Simulation summary

When Cs2AgAlC6 (Pmm2) is calculated with a learned potential, harmonic, on a structure that the potential relaxed and DFT didn't, the lowest Γ-point optical phonon frequency from a machine-learned potential (negative if imaginary) is 30 cm-1, the ML-potential frequency of the top Gamma-point phonon excluding the LO shift is 2029 cm-1, the minimum phonon frequency over cell-doubling q-points with a machine-learned interatomic potential (negative values denote imaginary frequencies) is 18 cm-1, the MLIP minimum phonon frequency ω_min (negative if imaginary, otherwise 0) is 0 cm-1, the maximum phonon frequency (machine-learning potential) is 2031 cm-1 and the ⟨ωph⟩ (ML potential) is 430 cm-1.
We ran r²SCAN+D4 on YCuTeS (P21/c) and found that its formation energy from the elements is -1.36 eV per atom.
Experiment gives AlPO4 (phase not stated) a formation enthalpy of -1733.8 kJ/mol (single crystal, 298 K). When tridymite-type aluminum phosphate (P63mc) is calculated with r²SCAN+U, the formation energy from the elements is -2.94 eV per atom.
When Lu2HgF8 (Ama2) is calculated with hybrid DFT (HSE06), the computed energy gap is 5.23 eV.
When RbSiON (Iba2) is calculated with DFT (r2SCAN), the elastic shear modulus is 44 GPa and the Young modulus is 108 GPa.
We ran DFT (PBE) on Sr2CrO3 (Immm) and found that its magnetic moment is 0.00 μ_B/atom.
We ran PBE+U on LiMgFeF6 (P42nm) and found that its formation energy from the elements is -3.16 eV per atom.
When Ni2(AsO4)F (I41/amd) (transition: Néel) is calculated with r²SCAN+U fit to orders, the Curie-Weiss temperature from energy mapping is -35 K, the spin-wave bandwidth from exchange constants fitted to magnetic orderings is 13 meV and the magnon velocity from energy mapping is 4.2 km/s.
When BeB2O4 (C2/c) is calculated with hybrid DFT (HSE06), the computed energy gap is 8.59 eV.
We ran r²SCAN+rVV10 on MnWCl7 (C2/m) and found that its density is 3.66 g/cc, its ΔE vs. competing phases is 21 meV per atom and its E_coh is 3.62 eV per atom.
We ran DFT (r2SCAN) on La9Ni2Te8 (P-3m1) (without spin polarization) and found that its mean atomic volume is 31.9 A^3/atom.
When Sr4Co2O7 (C2/m) is calculated with r²SCAN+U, the magnetic moment is 0.00 μ_B/atom.